DFT results

DFT (r2SCAN) predicts that NbW3 in Immm (at 2 GPa) has a longest W bond length in the first coordination shell of 2.783 angstrom and a relative volume variation of -0.700 %.

hybrid DFT (HSE06) gives WAlO₄ in C2/m (+1% biaxial strain in the (010) plane) a longest W bond length in the first coordination shell of 2.019 angstrom and a strain component in the direction normal to (010) of -0.563 %.

DFT (r2SCAN) gives W2IrNi in Pmm2 (+1.5% uniaxial strain along [100]) a longest W bond length in the first coordination shell of 2.813 angstrom and a mean strain normal to the load axis of -0.381 %.

r²SCAN+D3(BJ) gives Ti₂WMoS₂Se₆ in Pmm2 (+1% biaxial strain in the (010) plane) a longest W bond length in the first coordination shell of 2.538 angstrom and a strain component in the direction normal to (010) of -0.783 %.

hybrid DFT (HSE06) predicts that WO₃ in Pbcn (+1% uniaxial strain along [100]) has a longest W bond length in the first coordination shell of 2.104 angstrom and a mean strain normal to the load axis of -0.526 %.

hybrid DFT (HSE06) gives Cu₆SnWSe₄S₄ in Imm2 a longest W bond length in the first coordination shell of 2.845 angstrom.